Calculated properties

Q: What does r2SCAN give for the (110) surface of Cs10NbAsS8Cl4 [Imm2]?
A: The surface energy σ is 0.19 J/m².

Q: What does r2SCAN give for the Ag$_{2}$CdSiO$_{4}$ (213) surface [I$\bar{4}$]?
A: The surface energy σ is 0.67 J/m².

Q: What does PBEsol give for the CdRh$_{2}$O$_{4}$ (311) surface [Fd$\bar{3}$m]?
A: The surface energy σ is 1.54 J/m².

Task: estimate the r²SCAN+rVV10 result for the Ti$_{2}$AsTe$_{2}$ (0001) surface [R$\bar{3}$m].
Answer: surface energy σ 0.19 J/m²